DFT results

According to r2SCAN with HSE06 band edges, a Ga_Al center in B3 aluminum arsenide has an only stable charge state of 0.00 e. According to DFT-HSE06, an O_Se center in γ-indium monoselenide [R3m] (on the 3a site with 3 In neighbours at a mean 2.65 Å) has an only stable charge state of 0.00 e.